DFT results

gaseous SbCl3(NMe3), name: trichloro(trimethylamine)antimony by ωB97M-V//ωB97X-D3(BJ) => Sb 5p weight in the excess-electron MO of the relaxed anion 77 %, Cl 3p weight in the excess-electron MO of the relaxed anion 21 %, RMS radius of the excess-electron orbital in the relaxed anion 2.0 Å